Calculated properties

Ba2Au5Ag5 (Pmmm), substitutional calcium on the barium site (Ca_Ba) (next to 12 Ag and 6 Au), 1/4 substitution | HSE06 (remark: doubtful: it includes the strain energy of another functional's geometry) | ΔE_sub: 0.02 eV
(0001) Co4Cu surface (R-3m), thickness t = 10.1 Å | LDA | D(E) averaged from about 0.2 eV below to about 0.2 eV above EF: 0.643 states/eV per atom | spin polarisation in the vicinity of the Fermi level: -46.39 % | highest spin moment of any atom: 1.660 Bohr magnetons
(001) SrCuSn2 surface (Cmcm), thickness t = 9.0 Å | HSE06 | D(E) averaged from about 0.2 eV below to about 0.2 eV above EF: 0.368 states/eV per atom
NaNb3O8 (sodium triniobate) (Pmmn), substitutional tantalum on the niobium site (Ta_Nb) (4-fold site), 1/12 substitution | LDA (remark: doubtful: it includes the strain energy of another functional's geometry) | ΔE_sub: -0.33 eV
(100) ZrAu3 surface (Pmmn), thickness t = 7.2 Å | r2SCAN+SOC (remark: doubtful: it includes the strain energy of another functional's geometry) | surface energy per unit area: 1.43 J m-2
Cd2SnPbPAs3 (P1) | SevenNet-0 (machine-learned potential) | Hill shear modulus: 12.19 GPa | Hill-averaged Young's modulus: 33.48 GPa | maximum zone-centre phonon frequency ω_max of the modelled cell: 303.6 cm⁻¹ | Cd2Sn2PAs3–Cd2Pb2PAs3 mixing energy (C2 endmembers as reference): -13.89 meV per atom | Poisson's ratio νH in the Hill approximation: 0.373 | longitudinal wave velocity of the polycrystalline aggregate: 3.273 km/s
BaVO3Cl (Pnma), substitutional fluorine on the oxygen site (F_O) (2-fold site), 1/24 substitution | r2SCAN | net μ_spin per cell: 1 Bohr magnetons | highest spin moment of any atom: 0.788 Bohr magnetons
(010) Pt5PdGe2Si surface (Amm2), thickness t = 22.8 Å | HSE12s (remark: doubtful: it includes the strain energy of another functional's geometry) | surface energy per unit area: 1.48 J m-2
CrGa2AlO6 (R3), Pt substituting for Cr, 1 in 4 | r2SCAN+rVV10 | ΔE_sub: 6.78 eV
AcScO3 (Imma) | HSE06 | theoretical maximum bandgap in the neighbourhood of the Fermi energy: 5.771 eV | theoretical gap between the highest occupied and lowest unoccupied levels: 5.771 eV
La2Si2O7 (lanthanum disilicate) (P1), substitutional selenium on the oxygen site (Se_O) (site 1 of 14), 1/28 substitution | PBEsol (remark: doubtful: the cell isn't fully relaxed) | ΔE_sub: 4.26 eV
InGaS2Se (Cm) | TM | me*: 0.20 mₑ
D022 tantalum trialuminide, substitutional lead on the aluminum site (Pb_Al) (site 1 of 2), 1/27 substitution | r2SCAN | length of lattice vector a: 3.865 Å | unit-cell parameter c: 8.545 Å | mean dopant–neighbour distance over the 12 closest atoms: 2.895 Å | relative change in volume per atom: 1.988 %
Cs2NaFeBr6 (I4/mmm), neutral bromine-site vacancy (V_Br), simulation box of 30 atoms | r2SCAN (remark: not the ground state) | net μ_spin per cell: 14 Bohr magnetons | highest spin moment of any atom: 3.949 Bohr magnetons
SrLa3Al8 (Cm), neutral lanthanum-site vacancy (V_La) (next to 12 Al, 1 La and 3 Sr), simulation box of 36 atoms | r2SCAN | D(E) averaged from about 0.4 eV below to about 0.4 eV above EF: 0.513 states/eV per atom
Y8CP3Se3 (R-3m), Lu substituting for Y (6-fold site), 1 in 16 | r2SCAN | D(E) averaged from about 0.4 eV below to about 0.4 eV above EF: 0.454 states/eV per atom